First-principles data

With r²SCAN, from the optical spectrum, we obtain for the lanthanum cobalt germanide LaCo5Ge3 in Cmcm a conduction-electron plasma energy of 1.50 eV. With r²SCAN with the gap of HSE06, with independent particles, we obtain for Ag2MgGeTe4 in I-4 a largest principal value of the long-wavelength refractive index n∞ of 3.01 and an E0 (Wemple-DiDomenico model) of 2.8 eV. Calculations on Ga2CuAsTe2 in I-4m2 with r²SCAN+rVV10 yield a density ρ of 5.82 g/cm³, an energy relative to competing phases of 17 meV per atom and a cohesive energy Ec of 3.39 eV atom⁻¹. Calculations on the lanthanum terbium selenide La6TbSe8 in Fm-3m with phonons alone in r²SCAN, at 300 K yield an electron mean free path λ at 300 K (r2SCAN) of 7.3 nm. Experimentally, Ca3Ga3TaSi2O14 (P321) has a density of 4.63 g/cm³ (langasite type, single crystal, 298 K). Calculations on Ca3Ga3TaSi2O14 in P321 with r²SCAN yield a density ρ of 4.63 g/cm³, an energy relative to competing phases of 4 meV per atom and a cohesive energy Ec of 6.03 eV atom⁻¹. With r²SCAN, we obtain for a (100) slab of Co-Ga compound Co3Ga7 in Im-3m (remark: perhaps lowered by a distortion) a surface energy of 1.16 J/m^2. With r²SCAN, we obtain for MnP-type RhSi(011) a vacuum work function of 4.74 eV. With r²SCAN+rVV10, we obtain for Zn3In2S6 in R3 a ΔEf of -0.85 eV atom⁻¹. Calculations on Sr3Ba3Sb2N2 in P63/mmc with the Bethe-Salpeter equation for an X-ray absorption spectrum (on r²SCAN's bands) yield a N K-edge XANES first-peak cross section (BSE) of 1.94 Mb. With r²SCAN, we obtain for the Li-Eu-Sn compound LiEuSn in Pnma a bulk modulus B of 35 GPa. Calculations on a (20-21) slab of Mn-Pt compound Mn3Pt in P63/mmc with r²SCAN yield a vacuum work function of 4.37 eV. In experiments on YScO3 (cubic sesquioxide, Ia-3), the thermal conductivity is 4.1 W/(m K) (single crystal, undoped). Calculations on the yttrium scandium oxide YScO3 in Pnma (temperature: 300) with Boltzmann equation in PET-MAD, on a structure that the potential relaxed and DFT didn't yield a coherence (tunnelling) conductivity normalised to total κL at 300 K (BTE, MLIP force constants) of 12.00 %, a 4-phonon scattering normalised by total scattering for heat-transporting modes at 300 K (phonon Boltzmann equation, MLFF) of 8.0 %, a Λ at κ_cum/κL = 0.5 (MLP-based phonon BTE, 300 K) of 21.1 nm, a κ_lat (a axis, 300 K, MLIP-BTE) of 3.69 W/m·K, a MLIP-based phonon thermal conductivity in the b direction at 300 K from Boltzmann transport theory of 4.62 W/m·K and a κL along c at 300 K (MLIP-BTE) of 5.11 W/m·K.